First-principles data

r2SCAN+rVV10 on rescaled r2SCAN geometries run on NiSi (nickel monosilicide) (Pnma), P_i defect, P on the Ni site with the host atom pushed off it, p(P2) = 1 bar, assuming no compound formation (remark: not checked against measurements) finished: log₁₀ solubility of P (P/host atomic ratio) at 100 °C = -27.9, log₁₀ solubility of P (P/host atomic ratio) at 400 °C = -17.7, log₁₀ solubility of P (P/host atomic ratio) at 800 °C = -12.9
r2SCAN+rVV10 on rescaled r2SCAN geometries run on W (Im-3m), P trapped at a vacancy, vacancies in equilibrium, under 1 bar each of PH3 and H2, if no compound forms (remark: not checked against measurements) finished: log₁₀ solubility of P (P/host atomic ratio) at 100 °C = -14.0, log₁₀ solubility of P (P/host atomic ratio) at 400 °C = -7.0, log₁₀ solubility of P (P/host atomic ratio) at 800 °C = -3.6
PBEsol on rescaled r2SCAN geometries run on Rh (rhodium) (Fm-3m), one phosphorus atom captured by a single vacancy, equilibrated vacancies, P_PH3 = P_H2 = 1 bar, provided no compound phase forms (remark: not checked against measurements; it has a very soft mode at the vacancy, so its vibrations are rough; beyond the dilute limit, so only a formal value) finished: log₁₀ solubility of P (P/host atomic ratio) at 100 °C = 10.4, log₁₀ solubility of P (P/host atomic ratio) at 400 °C = 7.1, log₁₀ solubility of P (P/host atomic ratio) at 800 °C = 5.8
r2SCAN run on Ir (iridium) (Fm-3m), P_i defect, in equilibrium with P2 at 1 bar, compound phases excluded (remark: not checked against measurements; the small cell strains the interstitial, raising its energy) finished: log₁₀ solubility of P (P/host atomic ratio) at 100 °C = -37.2, log₁₀ solubility of P (P/host atomic ratio) at 400 °C = -23.0, log₁₀ solubility of P (P/host atomic ratio) at 800 °C = -16.3
r2SCAN+rVV10 on rescaled r2SCAN geometries run on Al3Sc (scandium trialuminide) (Pm-3m), P_i defect, p(PH3) = p(H2) = 1 bar, assuming no compound formation (remark: not checked against measurements) finished: log₁₀ solubility of P (P/host atomic ratio) at 100 °C = -21.4, log₁₀ solubility of P (P/host atomic ratio) at 400 °C = -11.4, log₁₀ solubility of P (P/host atomic ratio) at 800 °C = -6.6